DFT-r2SCAN gives Sr$_2$CuNiN$_2$ [No. 47] a closest Ni–N contact distance of 1.79 Å, a closest Cu–N contact distance of 1.87 Å and a closest Sr–N contact distance of 2.60 Å. r²SCAN+rVV10 gives Ba$_2$InBiO [No. 11] a magnitude of the Bi quadrupole coupling constant of 384 MHz, a highest nuclear quadrupole resonance frequency of bismuth of 63.9 MHz, an O-site V$_{zz}$ of 5.55 ×10²¹ V/m², an oxygen electric field gradient (EFG) asymmetry parameter of 0.38, a magnitude of the O quadrupole coupling constant of 3.43 MHz and a highest nuclear quadrupole resonance frequency of oxygen of 1.00 MHz.